Calculated properties

vdW-DF2 gives the (110) surface of TaNO in I41md (9.7 Å film) (remark: doubtful: it includes the strain energy of another functional's geometry) a γ_surf of 1.81 J/m^2. HSE06 gives the (001) face of Ni5Co4 in I4/mmm (5.2 Å film) (remark: doubtful: it includes the strain energy of another functional's geometry) a γ_surf of 1.53 J/m^2. r²SCAN+SOC gives the (11-20) face of Sc2SbS in R3m (3.7 Å film) a γ_surf of 0.79 J/m^2. PBEsol predicts that the (100) face of GaBaLiP2 in C2/m (21.6 Å film) has a γ_surf of 0.94 J/m^2. PBEsol gives the (11-20) face of RhTi2N in R-3m (8.7 Å film) a γ_surf of 2.46 J/m^2. MACE-MPA-0+D3(BJ) (machine-learned potential) gives the (010) face of InCdAgSe3 in Cm (6.4 Å film) a γ_surf of 0.47 J/m^2. MACE-MPA-0 (machine-learned potential) gives the (101) face of InRu4Sc5 in P4/mmm (9.4 Å film) a γ_surf of 1.87 J/m^2. LDA gives the (001) face of MoLuO4Cl in P-1 (13.0 Å film) (remark: doubtful: it includes the strain energy of another functional's geometry) a γ_surf of 0.56 J/m^2.